Calculated properties

Ba2Pd4Sb2Se (space group P-3m1); r2SCAN; mean atomic volume 25 Å^3/atom
In2IBr (space group Pmmn); r2SCAN; mean atomic volume 35 Å^3/atom
RbICl (space group I4/mmm, No. 139); r2SCAN+rVV10; mean atomic volume 39 Å^3/atom
copper hafnium tantalum selenide CuHfTaSe5 (space group No. 36); r2SCAN+rVV10; mean atomic volume 24 Å^3/atom
BiTiSbO<sub>6</sub> (space group P312, No. 149); r2SCAN; mean atomic volume 13 Å^3/atom
MgAl<sub>2</sub>As<sub>2</sub> (space group R-3m, No. 166); HSE06; mean atomic volume 21 Å^3/atom
CuAuS (space group Cmcm); r2SCAN; mean atomic volume 19 Å^3/atom
BAsH<sub>4</sub> (space group Amm2, No. 38); r2SCAN+rVV10; mean atomic volume 11 Å^3/atom
Lu<sub>3</sub>Pd<sub>3</sub>GeAs<sub>2</sub> (space group P3m1, No. 156), NM calculation; r2SCAN; mean atomic volume 21 Å^3/atom
MgGa<sub>2</sub>Br<sub>8</sub> (space group C2/m, No. 12); r2SCAN+rVV10; mean atomic volume 31 Å^3/atom
YAu<sub>9</sub> (space group P4/m, No. 83); r2SCAN; mean atomic volume 18 Å^3/atom
Ca<sub>2</sub>MgN<sub>2</sub> (space group Cmc2<sub>1</sub>, No. 36); r2SCAN; mean atomic volume 15 Å^3/atom